First-principles data

HfZrO4 (Pc), vacancy-H pair (Va(O)–H(i)), 1Hf+2Zr-coordinated O site (mean 2.11 Å), net spin polarization 0 μB in the +1 charge state and 1 μB in the 0 charge state; DD-r2SCAN (remark: one charge is never the lowest (negative U); such values missed their lab check); vertical luminescence energy for conduction-band electron capture, initial defect charge +1 0.16 eV; vertical excitation energy from the defect level to the CBM, initial charge state 0 1.96 eV
argutite (GeO2), Ag dopant on a Ge site (Ag(Ge)), total spin moment of 0 μB in the +1 charge state and 1 μB in the 0 charge state, with a metastable structure in the +1 charge state; HISS (remark: such values missed their lab check); vertical luminescence energy for conduction-band electron capture, initial defect charge +1 2.87 eV; vertical excitation energy from the defect level to the CBM, initial charge state 0 4.88 eV; Eem^vert (h⁺ capture, initial q = 0) 0.16 eV; vertical photoionization energy for hole emission from charge state +1 2.17 eV
bixbyite In2O3 (Ia-3), H-O pair (H(i)–O(i)), total spin moment of 1 μB in the +2 charge state and 0 μB in the +1 charge state, with a metastable structure in the +1 charge state; HISS (remark: the pair isn't bound at some charges; such values missed their lab check); vertical luminescence energy for conduction-band electron capture, initial defect charge +2 0.76 eV
sphalerite-type CdTe, Os dopant on a Cd site (Os(Cd)), net magnetization 2 μB (q = 0), 3 μB (q = -1); HISS (remark: the spin is unsure; a lower electronic state was found; such values missed their lab check); vertical luminescence energy for conduction-band electron capture, initial defect charge 0 0.17 eV; vertical excitation energy from the defect level to the CBM, initial charge state -1 0.63 eV; Eem^vert (h⁺ capture, initial q = -1) 1.22 eV; vertical photoionization energy for hole emission from charge state 0 1.68 eV
monoclinic HfO2 (P21/c), Ba-Ta pair (Ba(Hf)–Ta(Hf)), total spin moment of 1 μB in the 0 charge state and 0 μB in the -1 charge state, with a metastable structure in the -1 charge state; HSE (remark: one charge is never the lowest (negative U); such energies were too low in their lab check); vertical luminescence energy for conduction-band electron capture, initial defect charge 0 2.69 eV; vertical excitation energy from the defect level to the CBM, initial charge state -1 5.52 eV
Cu2O (Pn-3m), N on O's site, net spin 2 μB at charge +1 and 1 μB at charge 0; DD-r2SCAN (remark: such values missed their lab check); vertical luminescence energy for conduction-band electron capture, initial defect charge +1 1.95 eV; vertical excitation energy from the defect level to the CBM, initial charge state 0 2.08 eV; Eem^vert (h⁺ capture, initial q = 0) 0.06 eV; vertical photoionization energy for hole emission from charge state +1 0.20 eV
InGaZnO4 (P2/m), Sn-vacancy pair (Sn(Ga)–Va(Ga)), ordered cation arrangement, net magnetization 1 μB (q = -1), 0 μB (q = -2); DD-r2SCAN (remark: one charge is never the lowest (negative U); such values missed their lab check); vertical luminescence energy for conduction-band electron capture, initial defect charge -1 0.78 eV; vertical excitation energy from the defect level to the CBM, initial charge state -2 3.15 eV; Eem^vert (h⁺ capture, initial q = -2) 0.93 eV; vertical photoionization energy for hole emission from charge state -1 3.31 eV
α-Al2O3, Mn dopant on an Al site (Mn(Al)), net magnetization 3 μB (q = +1), 4 μB (q = 0); HSE (remark: such energies were too low in their lab check); vertical luminescence energy for conduction-band electron capture, initial defect charge +1 3.91 eV; vertical excitation energy from the defect level to the CBM, initial charge state 0 6.83 eV; Eem^vert (h⁺ capture, initial q = 0) 1.28 eV; vertical photoionization energy for hole emission from charge state +1 4.20 eV